Q: What does r2SCAN+rVV10 give for the (110) surface of AgCdSb [F-43m]?
A: The surface energy per unit area is 0.70 J/m^2.

Task: estimate the r2SCAN meta-GGA result for the MgPtCd (10-13) surface [P6_3/mmc].
Answer: work function 4.16 eV

Q: What does r2SCAN meta-GGA give for Ti15MoS32 [R-3m]?
A: The average volume per atom is 19.7 Å^3/atom.

Q: What does r2SCAN meta-GGA give for a V_In^0 center in Y6Co2In [Immm]?
A: The M_tot(with vacancy) − M_tot(pristine) is 1.55 Bohr magnetons.

Task: estimate the r2SCAN meta-GGA result for the ScIrAl (112) surface [Pnma].
Answer: surface energy per unit area 1.66 J/m^2

Q: What does r2SCAN meta-GGA give for the C15 HfNi2 (100) surface (non-spin-polarized)?
A: The work function is 4.02 eV.

Q: What does r2SCAN meta-GGA give for Zr2N [Pmmn]?
A: The modulus of elasticity in shear is 54 GPa and the Young's modulus is 145 GPa.

Q: What does r2SCAN+rVV10 give for As2Te2S [P21/c]?
A: The mass per unit volume is 5.14 g/cm^3, the energy above the convex hull of competing phases is 14 meV atom⁻¹ and the cohesive energy per atom is 2.90 eV/atom.

Q: What does r2SCAN meta-GGA give for CsCu4S3 [P4/mmm]?
A: The formation energy from the elements is -0.53 eV/atom.

Task: estimate the r2SCAN meta-GGA result for TiMoN2 [Pmmn].
Answer: mass per unit volume 7.39 g/cm^3, energy above the convex hull of competing phases 51 meV atom⁻¹, cohesive energy per atom 6.16 eV/atom and electronic density of states at the Fermi level N(E_F) 0.17 per eV per atom

Q: What does r2SCANh give for Mg16Ga8SbP7N32 [Cm]?
A: The formation energy from the elements is -0.93 eV/atom.

Q: What does r2SCAN meta-GGA give for Sc2V4O9 [P-3c1]?
A: The incompressibility is 204 GPa.

Q: What does derived from HSE06, and from the study of doping limits (r2SCAN+rVV10, against HSE06's band edges) give for Mg4Te3S [P-43m]?
A: The energy span from the hole-doping limit to the electron-doping limit is 2.84 eV.

Q: What does the Wannier-Mott model (on r2SCAN's masses and permittivity) give for LiZnSb [F-43m] (remark: by the Wannier-Mott model)?
A: The calculated E_b of the optical-gap exciton is 0.00 eV.

Q: What does r2SCAN meta-GGA give for Tc4FeGe3 [P-31m]?
A: The formation energy from the elements is -0.04 eV/atom.

Q: What does r2SCAN meta-GGA give for the WC-type MoP (10-11) surface?
A: The r2SCAN energy change on adsorption of CH4 without dissociation is -0.16 eV.

Q: What does r2SCANh give for Sr24VW7O48 [P-1]?
A: The mass per unit volume is 6.19 g/cm^3 and the energy above the convex hull of competing phases is 27 meV atom⁻¹.

Task: estimate the r2SCAN meta-GGA result for the (100) surface of Sr2MgWO6 [I4/m].
Answer: valence band maximum below the vacuum level 5.99 eV

Task: estimate the r2SCAN meta-GGA result for the (11-20) surface of LaBiO3 [R3c].
Answer: surface energy per unit area 0.64 J/m^2

Task: estimate the r2SCAN+rVV10 result for BeGeSb2 [I-42d].
Answer: elongation of the equilibrium crystal shape 1.01, flatness of the equilibrium crystal shape 1, mean surface energy of the equilibrium morphology 0.873 J/m^2, formation energy ΔE_f for a 5 nm crystallite 0.186 eV/atom and sphericity of the Wulff shape 0.97

Q: What does r2SCAN meta-GGA give for the Nb5Si2As (310) surface [I4/mcm]?
A: The work function is 3.96 eV.

Task: estimate the r2SCAN meta-GGA result for HfTaMn [I4mm].
Answer: mean formation energy of a set of vacancies 1.64 eV

Task: estimate the r2SCAN+rVV10 result for BaLa2PtO5 [P4/mbm].
Answer: modulus of elasticity in shear 53 GPa and Young's modulus 139 GPa

Q: What does r2SCAN meta-GGA give for ZrFeSi [Pnma]?
A: The modulus of elasticity in shear is 97 GPa and the Young's modulus is 240 GPa.